First-principles data

[harmonic transition-state theory on optB88-vdW//rev-vdW-DF2] *MoOCl4 + *SiH3 → *MoOCl3 + *SiH3Cl on Si-terminated Mo3Si(110) (remark: the same calculation in rev-vdW-DF2 missed its lab check on barriers; further bonds break past the saddle): log10 k_fwd (s⁻¹ per site, unit coverages) at 200 °C = 7.1, log10 k_fwd (s⁻¹ per site, unit coverages) at 300 °C = 8.2, log10 k_fwd (s⁻¹ per site, unit coverages) at 400 °C = 9.0, log10(k_rev/s⁻¹) at 300 °C, per site at unit coverages = 4.0
[harmonic transition-state theory on RPBE//rev-vdW-DF2] reaction SiBr2I* → SiBr2* + I* on Si-terminated ZrSi2(021) (axes c < a < b): lg(k_fwd/s⁻¹) at 200 °C = 12.0, lg(k_fwd/s⁻¹) at 300 °C = 12.1, lg(k_fwd/s⁻¹) at 400 °C = 12.1, log10(k_rev/s⁻¹) at 300 °C, per site at unit coverages = 3.2
[harmonic transition-state theory on r2SCAN+rVV10//rev-vdW-DF2] *CH3NH → *CH2NH + *H over Mo(110) (remark: the same calculation in rev-vdW-DF2 missed its lab check on barriers): lg(k_fwd/s⁻¹) at 200 °C = 7.3, lg(k_fwd/s⁻¹) at 300 °C = 8.3, lg(k_fwd/s⁻¹) at 400 °C = 8.9, log10(k_rev/s⁻¹) at 300 °C, per site at unit coverages = 1.1
[harmonic transition-state theory on RPBE//rev-vdW-DF2] the reaction CNH* → CN* + H* on Al-terminated RuAl(100) (remark: a much lower path may exist): lg(k_fwd/s⁻¹) at 200 °C = 0.9, lg(k_fwd/s⁻¹) at 300 °C = 3.2, lg(k_fwd/s⁻¹) at 400 °C = 4.8, log10(k_rev/s⁻¹) at 300 °C, per site at unit coverages = -4.9
[harmonic transition-state theory on r2SCAN+rVV10//rev-vdW-DF2] AlH3(N(CH3)3)(ads) → AlH3(ads) + N(CH3)3(ads) on Al3Sc(111) (Al/Sc-terminated) (remark: the same calculation in rev-vdW-DF2 missed its lab check on barriers; it probably has a faster way to split): lg(k_fwd/s⁻¹) at 200 °C = 5.9, lg(k_fwd/s⁻¹) at 300 °C = 7.2, lg(k_fwd/s⁻¹) at 400 °C = 8.2, log10(k_rev/s⁻¹) at 300 °C, per site at unit coverages = 6.3, log10 of the reactive sticking coefficient at 300 °C = 0.0
[harmonic transition-state theory on rev-vdW-DF2] surface reaction SiCl3F* → SiCl3* + F* on the Si-terminated IrSi(011) surface (axes b < a < c) (remark: this method missed its lab check on barriers; the path may rise further; only an estimate, as no saddle converged; further bonds break past the saddle): lg(k_fwd/s⁻¹) at 200 °C = 3.7, lg(k_fwd/s⁻¹) at 300 °C = 5.2, lg(k_fwd/s⁻¹) at 400 °C = 6.3, log10(k_rev/s⁻¹) at 300 °C, per site at unit coverages = -7.5, log10 of the reactive sticking coefficient at 300 °C = -7.5
[harmonic transition-state theory on optB88-vdW//rev-vdW-DF2] reaction Mo((CH3)3CN)2(N(CH3)2)N* → Mo((CH3)3CN)2N* + N(CH3)2* on Mo/N-terminated β-Mo2N(001) (remark: the same calculation in rev-vdW-DF2 missed its lab check on barriers; the program warned about an electronic state): lg(k_fwd/s⁻¹) at 200 °C = 6.0, lg(k_fwd/s⁻¹) at 300 °C = 7.3, lg(k_fwd/s⁻¹) at 400 °C = 8.2, log10(k_rev/s⁻¹) at 300 °C, per site at unit coverages = 10.6
[harmonic transition-state theory on RPBE//rev-vdW-DF2] the reaction SiI2CH3* → CH3* + SiI2* on Si-terminated TaSi2(10-12): lg(k_fwd/s⁻¹) at 200 °C = 2.4, lg(k_fwd/s⁻¹) at 300 °C = 4.2, lg(k_fwd/s⁻¹) at 400 °C = 5.4, log10(k_rev/s⁻¹) at 300 °C, per site at unit coverages = 6.1
[harmonic transition-state theory on r2SCAN+rVV10//rev-vdW-DF2] CH3N* → CH3* + N* on Ru/Si-terminated RuSi(110) with the CsCl structure (remark: the same calculation in rev-vdW-DF2 missed its lab check on barriers): lg(k_fwd/s⁻¹) at 200 °C = -6.9, lg(k_fwd/s⁻¹) at 300 °C = -3.4, lg(k_fwd/s⁻¹) at 400 °C = -0.9, log10(k_rev/s⁻¹) at 300 °C, per site at unit coverages = 2.0
[harmonic transition-state theory on rev-vdW-DF2] reaction Ni(Me-amd)2* → Ni(Me-amd)* + Me-amd* on Ni-terminated δ-Ni2Si(100) (axes b < a < c) precovered with 6.4 CH3 per nm², 1.57 nm² cell, Me-amd: N,N'-dimethylacetamidinate (remark: this method missed its lab check on clean surfaces' barriers; the surface itself rearranges; the layer rearranges into a higher form than its reference, and a lower one may exist; the barrier may be too high, as the path starts above the reactants' lowest state; the saddle has no imaginary mode on a rigid slab; DFT didn't follow the whole path; the saddle is mainly another motion than the bond's breaking; may be too fast, as any rise to the separated fragments isn't counted): lg(k_fwd/s⁻¹) at 200 °C = 4.1, lg(k_fwd/s⁻¹) at 300 °C = 5.5, lg(k_fwd/s⁻¹) at 400 °C = 6.5
[harmonic transition-state theory on optB88-vdW//rev-vdW-DF2] the reaction MoO(OH)Br2* → MoO2Br2* + H* on Si-terminated tetragonal MoSi2(112) (remark: the same calculation in rev-vdW-DF2 missed its lab check on barriers; the surface itself rearranges; the saddle is mainly another motion than the bond's breaking; further bonds break past the saddle): lg(k_fwd/s⁻¹) at 200 °C = 2.6, lg(k_fwd/s⁻¹) at 300 °C = 4.4, lg(k_fwd/s⁻¹) at 400 °C = 5.8, log10(k_rev/s⁻¹) at 300 °C, per site at unit coverages = 0.7
[harmonic transition-state theory on r2SCAN+rVV10//rev-vdW-DF2] elementary step CCHCCHCH(C)O* + O* → CCHCCCH(C)O* + OH* on Ru(10-15) (remark: the same calculation in rev-vdW-DF2 missed its lab check on barriers): log10 k_fwd (s⁻¹ per site, unit coverages) at 200 °C = -5.3, log10 k_fwd (s⁻¹ per site, unit coverages) at 300 °C = -2.0, log10 k_fwd (s⁻¹ per site, unit coverages) at 400 °C = 0.4, log10(k_rev/s⁻¹) at 300 °C, per site at unit coverages = 0.1
[harmonic transition-state theory on r2SCAN+rVV10//rev-vdW-DF2] reaction Al(C2H5)2(Cp)* → Al(C2H5)2* + (Cp)* on Al/Co-terminated CoAl(110) (remark: the same calculation in rev-vdW-DF2 missed its lab check on barriers; the program warned about an electronic state; no saddle was found on the path; the slab's lower magnetic state isn't used): lg(k_fwd/s⁻¹) at 200 °C = 7.1, lg(k_fwd/s⁻¹) at 300 °C = 8.6, lg(k_fwd/s⁻¹) at 400 °C = 9.6, log10(k_rev/s⁻¹) at 300 °C, per site at unit coverages = 10.2, log10 of the reactive sticking coefficient at 300 °C = 0.0
[harmonic transition-state theory on r2SCAN+rVV10//rev-vdW-DF2] surface reaction Al(CH3CH(CH2)CH3)(acac)(ads) → Al(CH3CH(CH2)CH3)(ads) + acac(ads) on RhAl(110) with Al/Rh termination, acac: acetylacetonate (remark: the same calculation in rev-vdW-DF2 missed its lab check on barriers; no saddle was found on the path): lg(k_fwd/s⁻¹) at 200 °C = -0.5, lg(k_fwd/s⁻¹) at 300 °C = 2.2, lg(k_fwd/s⁻¹) at 400 °C = 4.0, log10(k_rev/s⁻¹) at 300 °C, per site at unit coverages = 9.4
[harmonic transition-state theory on RPBE//rev-vdW-DF2] the reaction SiCl2(CH3)2* → SiCl2CH3* + CH3* on Ir(111) (remark: a lower path, on which other bonds change too, may exist; further bonds break past the saddle; the reactant is unbound in this method, so this means little): lg(k_fwd/s⁻¹) at 200 °C = -4.8, lg(k_fwd/s⁻¹) at 300 °C = -2.0, lg(k_fwd/s⁻¹) at 400 °C = 0.0
[harmonic transition-state theory on RPBE//rev-vdW-DF2] transfer of an acetylacetonate ligand from Rh(acac)(CO)* to the Rh(111) surface, leaving Rh(CO)*, acac: acetylacetonate: lg(k_fwd/s⁻¹) at 200 °C = 5.1, lg(k_fwd/s⁻¹) at 300 °C = 6.7, lg(k_fwd/s⁻¹) at 400 °C = 7.8, log10(k_rev/s⁻¹) at 300 °C, per site at unit coverages = 11.9